First-principles data

| Crystal | Space group | Case | Method | Remark | Result |
|---|---|---|---|---|---|
| the reaction SiCH3* + H* → CH4* + Si* on Pt(111) | - | - | optB88-vdW//rev-vdW-DF2 | the same calculation in rev-vdW-DF2 missed its lab check | activation barrier from the separately adsorbed reactants 2.17 eV |
| single Ru adatom on Ta(110) with 0.25 ML Pb substituted into the top layer | - | - | PBEsol | not checked against measurements; probably depends on the cell's size; the added element's arrangement is assumed | hopping diffusion barrier in the easiest direction 1.666 eV |
| Cu at the Σ5 (001) twist grain boundary in fcc Al | - | one solute atom per 0.80 nm² | r2SCAN | not checked against measurements | free-surface segregation energy from a substitutional site in bulk Al (negative if bound) (solute at its most stable site on either fracture surface) 0.02 eV |
| amorphous InGaZnO_x (In/Ga/Zn molar ratio 1/1/2) | - | O atom (bonded to 1 In and 2 Ga; to 1 In, 1 Ga and 1 Zn without the defect; 3.06 Å from the defect) at interstitial H (charge -1; as a hydroxyl; nearest metals Zn at 2.4 Å, Zn at 2.4 Å, Zn at 2.5 Å, Zn at 2.8 Å and In at 2.9 Å) | LAK on r2SCAN geometries | such values missed their lab check; a learned potential made the glass; it may ionize in a larger cell; metals trap two of the electrons, and in HSE06 such forms are almost never as stable as charge +1; includes a lasting rearrangement of the glass | quadrupole coupling C_Q of ¹⁷O 4.44 MHz |
| gas-phase CH₃CH₂I activation by Ru(CH₂CHCHCH₂)(CO)₂ through oxidative addition to yield Ru(CH₂CHCHCH₂)(C₂H₅)I(CO)₂ | - | - | transition-state theory with Eckart tunneling on r2SCAN-D4//ωB97X-D3(BJ) | the same calculation in ωB97M-V missed its lab check on rates; may be far slower at low pressure; backside and radical paths weren't searched | log10 of the rate constant in cm³ molecule⁻¹ s⁻¹ (100 °C, high-pressure limit) -22.6; log10 of the rate constant in cm³ molecule⁻¹ s⁻¹ (200 °C, high-pressure limit) -21.2; log10 of the rate constant in cm³ molecule⁻¹ s⁻¹ (300 °C, high-pressure limit) -20.2; log10 of the rate constant in cm³ molecule⁻¹ s⁻¹ (400 °C, high-pressure limit) -19.5 |
| LaCl₃ (101̄0) surface | - | reaction La(OCH3)* + 2 Cl* → La vacancy + LaCl2(OCH3)(g) at a top La atom (originally bonded to 8 Cl), periodic surface cell, 1.96 nm² in area | rev-vdW-DF2//r2SCAN+rVV10 | not checked against measurements | desorption energy of the etch product 4.40 eV |
| ZnInGaO₄ | R3m | Nb_In, ordered host, 1×10²⁰ defects per cm³ in charge state +2, excluding free-carrier scattering | PBEsol (partly with r2SCAN force constants) + T-matrix and Boltzmann transport | the same calculation in r2SCAN missed its lab check on dopants that give free carriers; the defect's scattering is probably a little low; the change in the bonds probably reaches beyond the atoms calculated; the real, disordered material conducts heat much less well | lattice thermal conductivity at 300 K (along c) 14.1 W/(m K) |
| gaseous Mg(NEtMe)2 | - | name: bis(ethylmethylamido)magnesium | ωB97X-D3(BJ) | - | Hirshfeld charge on the Mg atom 0.58 e; Hirshfeld charge on each ethylmethylamido ligand -0.29 e |
| glassy SiO₂ of low density | - | reaction Si-O + HCl → Si-Cl + H-O of one molecule with one Si-O bond, one typical bond, r = 1.63 Å, θ(Si–O–Si) = 127°, nearest neighbors of attacked Si: 4 O, of leaving O: 2 Si | r2SCAN on r2SCAN+rVV10 geometries | the same calculation in r2SCAN+rVV10 missed its lab check on reaction energies; the glass is a bond-switching model | reaction energy (from the free gas and the empty glass, negative if favourable) 1.34 eV |
| As dangling bond backed by one each of As, Ga and In, with an OH group added, near the interface of Al₂O₃ on As-terminated In₀.₅Ga₀.₅As(001) | - | 1.3 Å deep in In₀.₅Ga₀.₅As, measured from interface 2, its As-terminated (001) bottom face adjoining Al₂O₃ | HISS | one site in one model; the site was built around H, so may be tight; a lower structure may be missing; the passivant also bonds to other atoms; not checked against measurements | binding energy (positive if bound) relative to a free OH radical (charge 0 before and after) 3.25 eV |
| Cl-loss channel forming Mg(NiPr₂)⁻ in DEA to gaseous MgCl(NiPr₂) | - | - | B2GP-PLYP-D3(BJ)//ωB97X-D3(BJ) | not checked against measurements | thermochemical threshold energy at 0 K 3.97 eV |
| amorphous InGaZnO_x (In/Ga/Zn molar ratio 1/2/1) | - | O atom (bonded to 1 In and 2 Ga; 3.38 Å from the defect) at an O vacancy with one H 3.3 Å away (charge -1; as H on metal; the missing O was bonded to 2 Ga and 1 Zn; the metals nearest to the vacant site are In at 1.5 Å, Ga at 1.8 Å, Zn at 2.1 Å, In at 3.2 Å and Ga at 3.3 Å) | LAK on r2SCAN geometries | such values missed their lab check; a learned potential made the glass; metals trap two of the electrons, and in HSE06 such forms are almost never as stable as charge +1 | quadrupole coupling C_Q of ¹⁷O 4.93 MHz |
| initially bare Si0.5Ge0.5(100), with buckled dimers (p(2×2)), after adsorbing 19.6 O per nm² | - | 1.23 nm² cell | r2SCAN+rVV10 | a rebuilt layer, which a real surface needn't reach; one random arrangement of the alloy; this method missed its lab check on level shifts | shift of the vacuum level from the unmodified surface (against the potential deep in the slab) -0.08 eV |
| substitutional Cl on the Al site at the Σ3 (112)[1-10] symmetric tilt grain boundary of CsCl-type IrAl | - | one solute atom per 0.88 nm² | PBEsol | not checked against measurements | segregation energy from a substitutional site in bulk IrAl (negative if bound) (most stable site) -0.77 eV |
| ZrF₄ (β polymorph), (1̄11) surface | - | ligand transfer F* + Ga(CH3)3 → CH3* + GaF(CH3)2, which hands CH3 to a top Zr atom (originally bonded to 6 F), periodic surface cell, 1.80 nm² in area | RPBE//r2SCAN+rVV10 | r2SCAN+rVV10 missed its lab check on barriers; a higher saddle may lie on the way; a lower path may exist | activation barrier (from the adsorbed state) 0.74 eV; transition-state energy (relative to the separated reactants) 0.97 eV; reverse barrier (from the adsorbed products) 0.41 eV |
| interstitial Zn impurity in a-Si:H with hydrogen concentration of 10 at.% | - | energetically preferred site of each cell, arithmetic mean over cells | PBEsol on r2SCAN geometries | not checked against measurements; a learned potential made the glass; charge or spin leaves the guest in some cells; a charge between them is left out, as it didn't stay on the guest | transition level above valence band (+2/0) 0.09 eV |